DFT results

Rb3RhO3 (Cmcm) / r2SCAN / average electron effective mass: 3.30 m_e